At the r²SCAN level, a (100) slab of thorium platinum silicide ThPt2Si2 (P4/nmm, No. 129) (d_slab = 4.3 Å) shows a specific surface energy of 1.53 J/m^2.

According to PET-OMAD-S (machine-learned potential), the D023 zirconium trialuminide (100) surface (I4/mmm, No. 139) (d_slab = 4.0 Å) has a specific surface energy of 1.73 J/m^2.